Computed values

Crystal; Space group; Method; Computed band gap [eV]
ordered In0.5Ga0.5P0.5As0.5; Pmm2; DFT-PBEsol; 0.26
ordered LiTa0.5Nb0.5O3; C2/m; DFT-HSE06; 5.12